1. α-cadmium sulphate, Ag at the Cd position (Ag<sub>Cd</sub>), site fraction 1/4: AM05+U (remark: doubtful) net spin moment of the cell 0.333 μB, largest spin moment on one atom 0.142 μB
2. GeSi<sub>3</sub>O<sub>8</sub> in P-4, no. 81, neutral Si vacancy (V<sub>Si</sub>) (site 2 of 2), supercell size: 24 atoms: PBE net spin moment of the cell 4 μB, largest spin moment on one atom 0.503 μB
3. VNbO<sub>4</sub> in Imm2, no. 44, F at the O position (F<sub>O</sub>) (next to 1 Nb and 2 V), x_F = 25%: vdW-DF-cx net spin moment of the cell 2.897 μB, largest spin moment on one atom 2.288 μB
4. sodium perrhenate (NaReO<sub>4</sub>) in I4<sub>1</sub>/a, no. 88, N at the O position (N<sub>O</sub>), x_N = 12.5%: PBE net spin moment of the cell 1 μB, largest spin moment on one atom 0.468 μB
5. Sc2InN3 in P-3m1, neutral Sc vacancy (site 1 of 2), 36-atom cell: LDA (remark: doubtful: the moment doesn't fit the electron count, so bands are partly filled on this k-mesh) net spin moment of the cell 1.644 μB, largest spin moment on one atom 0.355 μB
6. Cs2YAgF6 in Fm-3m, Cd substituting for Ag, 1 in 4: PBE net spin moment of the cell 1 μB, largest spin moment on one atom 0.251 μB
7. Al3PAsSb in Cm, neutral Al vacancy (next to 1 As, 1 P and 2 Sb), 54-atom cell: PBE+D3(BJ) (remark: doubtful) net spin moment of the cell 0.000 μB, largest spin moment on one atom 0.000 μB
8. Cu<sub>3</sub>BiSe<sub>2</sub>O<sub>8</sub>Cl in Pmmn, no. 59, neutral Cu vacancy (V<sub>Cu</sub>) (site 1 of 2), supercell size: 30 atoms: PBE+D3(BJ) (remark: doubtful: the moment doesn't fit the electron count, so bands are partly filled on this k-mesh) net spin moment of the cell 1.644 μB, largest spin moment on one atom 0.391 μB
9. ScInN<sub>2</sub> in P4/mmm, no. 123, S at the N position (S<sub>N</sub>) (next to 2 In and 4 Sc), site fraction 1/16: r²SCAN (remark: doubtful) net spin moment of the cell 0.259 μB, largest spin moment on one atom 0.017 μB
10. scandium aluminate (ScAlO<sub>3</sub>) in R3c, no. 161, Zr at the Sc position (Zr<sub>Sc</sub>), x_Zr = 25%: LDA net spin moment of the cell 1 μB, largest spin moment on one atom 0.584 μB
11. MgZnO<sub>2</sub> in Cm, no. 8, Ni at the Zn position (Ni<sub>Zn</sub>) (site 1 of 4), x_Ni = 25%: PBEsol net spin moment of the cell 2 μB, largest spin moment on one atom 1.515 μB
12. hafnia (HfO<sub>2</sub>) in P-3m1, no. 164, neutral Hf self-interstitial (Hf<sub>i</sub>), supercell size: 27 atoms: PBE+D3(BJ) (remark: doubtful: the moment doesn't fit the electron count, so bands are partly filled on this k-mesh) net spin moment of the cell 1.054 μB, largest spin moment on one atom 0.091 μB
13. GeSi5N8 in Pm, C substituting for N (site 5 of 8), 12.5% C: PBEsol net spin moment of the cell 1 μB, largest spin moment on one atom 0.339 μB
14. MgZn<sub>3</sub>O<sub>4</sub> in P3m1, no. 156, N at the O position (N<sub>O</sub>) (site 4 of 4), site fraction 1/16: r²SCAN net spin moment of the cell 1 μB, largest spin moment on one atom 0.422 μB
15. AlCl₃, selenium replacing chlorine in a sheet, 16.7% Se-doped, at an in-plane biaxial strain of +1%: PBEsol+D3(BJ) net spin moment of the cell 1 μB, largest spin moment on one atom 0.375 μB
16. CdZnSSe in P3m1, no. 156, Ga at the Zn position (Ga<sub>Zn</sub>), site fraction 1/9: PBE+D3(BJ) (remark: doubtful) net spin moment of the cell 0.500 μB, largest spin moment on one atom 0.106 μB
17. ScAl2N3 in P-3m1, C substituting for N (next to 1 Al and 4 Sc), 1 in 18: PBE (remark: doubtful) net spin moment of the cell 0.938 μB
18. Zn<sub>2</sub>SnSiO<sub>6</sub> in R3, no. 146, Ag at the Zn position (Ag<sub>Zn</sub>) (3-fold site), site fraction 1/8: PBE net spin moment of the cell 1 μB, largest spin moment on one atom 0.364 μB
19. zinc-blende beryllium selenide in F-43m, no. 216, neutral H interstitial (H<sub>i</sub>), supercell size: 54 atoms: revPBE+D3(BJ) (remark: doubtful: the moment doesn't fit the electron count, so bands are partly filled on this k-mesh) net spin moment of the cell 0.752 μB, largest spin moment on one atom 0.184 μB
20. Pb2AlNbO6 in P4/mmm, neutral Pb-on-Al antisite, 40-atom cell: PBE (remark: doubtful) net spin moment of the cell 0.000 μB, largest spin moment on one atom 0.000 μB
21. rock-salt ZnO in Fm-3m, neutral Zn vacancy, 32-atom cell: WC net spin moment of the cell 1.997 μB, largest spin moment on one atom 0.146 μB
22. w-aluminum nitride, neutral N vacancy (V<sub>N</sub>), supercell size: 48 atoms: r2SCAN+D4 net spin moment of the cell 1 μB, largest spin moment on one atom 0.049 μB
23. NaH<sub>2</sub>As<sub>3</sub>O<sub>9</sub> in P-1, no. 2, neutral H vacancy (V<sub>H</sub>) (site 2 of 2), supercell size: 30 atoms: r²SCAN net spin moment of the cell 1 μB, largest spin moment on one atom 0.568 μB
24. Al3V3N8 in P-6, C substituting for N (next to 3 V), 12.5% C: r²SCAN (remark: doubtful) net spin moment of the cell 0.111 μB, largest spin moment on one atom 0.282 μB
25. Cs2TeCl6 in Fm-3m, Mo substituting for Te, 1 in 4: PBE net spin moment of the cell 2 μB, largest spin moment on one atom 1.565 μB
26. chalcopyrite copper gallium telluride in I-42d, no. 122, Co at the Cu position (Co<sub>Cu</sub>), +1.6% biaxial strain in the (001) plane, 1/8 doping: r2SCAN+rVV10 net spin moment of the cell 2 μB, largest spin moment on one atom 1.853 μB
27. WO3 in Pm-3m, neutral H interstitial, 32-atom cell: PBEsol net spin moment of the cell 0.970 μB, largest spin moment on one atom 0.355 μB
28. α-lithium oxide, Zn at the Li position (Zn<sub>Li</sub>), site fraction 1/16: PBE (remark: doubtful: the moment doesn't fit the electron count, so bands are partly filled on this k-mesh) net spin moment of the cell 0.531 μB, largest spin moment on one atom 0.105 μB
29. wurtzite gallium nitride in P6<sub>3</sub>mc, no. 186, C at the N position (C<sub>N</sub>), site fraction 1/18: mBJ net spin moment of the cell 1 μB, largest spin moment on one atom 0.298 μB
30. γ-HMnO<sub>2</sub>, neutral O vacancy (V<sub>O</sub>) (3-fold site), supercell size: 32 atoms: r²SCAN net spin moment of the cell 0.000 μB, largest spin moment on one atom 3.782 μB
31. HfSn<sub>3</sub>S<sub>8</sub> in Cm, no. 8, neutral S vacancy (V<sub>S</sub>) (site 1 of 8), supercell size: 24 atoms: PBE+D3(BJ) (remark: doubtful) net spin moment of the cell 0.217 μB, largest spin moment on one atom 0.031 μB
32. Li<sub>2</sub>GaAlO<sub>4</sub> in C2/m, no. 12, Cd at the Ga position (Cd<sub>Ga</sub>), site fraction 1/4: PBEsol net spin moment of the cell 1 μB, largest spin moment on one atom 0.129 μB